{"compound": "Ni3Pd2", "space_group": "R-3m", "system": "double counting: fixed, bands: pbesol, kelvin: 600", "method": "PBEsol+DMFT at 600 K with a fixed double counting", "magnetic ions' share of the states at the poorer edge of the gap by DMFT, taken as 0 if there is no gap or a wide band sets it [%]": 0.00}
{"compound": "Mn4 Nb1 W1", "space_group": "F-43m", "system": "double counting: fixed, bands: r2scan, kelvin: 600", "method": "r2SCAN+DMFT at 600 K with a fixed double counting", "magnetic ions' share of the states at the poorer edge of the gap by DMFT, taken as 0 if there is no gap or a wide band sets it [%]": 0.00}
{"compound": "Al2 As2 Fe2 O17 Sr7 Ti4", "space_group": "I4/mmm", "system": "u: 7.2, double counting: fixed, bands: pbesol, kelvin: 600", "method": "PBEsol+DMFT at 600 K with U = 7.2 eV and a fixed double counting", "magnetic ions' share of the states at the poorer edge of the gap by DMFT, taken as 0 if there is no gap or a wide band sets it [%]": 0.00}
{"compound": "cobalt(II) oxide (CoO)", "space_group": "Pm-3n", "system": "double counting: following, kelvin: 600", "method": "PBEsol+DMFT at 600 K", "magnetic ions' share of the states at the poorer edge of the gap by DMFT, taken as 0 if there is no gap or a wide band sets it [%]": 0.00}
{"compound": "Li6 Mn1 N4", "space_group": "P-43m", "system": "j: 0.1, double counting: fixed, bands: r2scan, kelvin: 600", "method": "r2SCAN+DMFT at 600 K with J = 0.1 eV and a fixed double counting", "magnetic ions' share of the states at the poorer edge of the gap by DMFT, taken as 0 if there is no gap or a wide band sets it [%]": 0.00}
{"compound": "Mo2CrSi2", "space_group": "P4/mbm", "system": "double counting: fixed, bands: r2scan, kelvin: 600", "method": "r2SCAN+DMFT at 600 K with a fixed double counting", "magnetic ions' share of the states at the poorer edge of the gap by DMFT, taken as 0 if there is no gap or a wide band sets it [%]": 0.00}
{"compound": "Ba1 K1 Nb2 O6", "space_group": "Fm-3m", "system": "double counting: following, bands: r2scan, kelvin: 600", "method": "r2SCAN+DMFT at 600 K", "magnetic ions' share of the states at the poorer edge of the gap by DMFT, taken as 0 if there is no gap or a wide band sets it [%]": 0.00}
{"compound": "Al1 Mn3 Ti2", "space_group": "C2/m", "system": "double counting: fixed, bands: pbesol, kelvin: 600", "method": "PBEsol+DMFT at 600 K with a fixed double counting", "magnetic ions' share of the states at the poorer edge of the gap by DMFT, taken as 0 if there is no gap or a wide band sets it [%]": 0.00}